When Pr6RuBr10 (P-1) is calculated with r2SCAN+rVV10, the average QTAIM charge of Pr is 1.66 e, the average QTAIM charge of Ru is -2.49 e and the average QTAIM charge of Br is -0.75 e.
When Ca(OH)I (C2/m) is calculated with HSE, the computed Eg^dir is 5.09 eV, the computed band gap in the presence of spin-orbit coupling is 4.82 eV and the computed lowest direct energy gap with spin–orbit effects is 4.89 eV.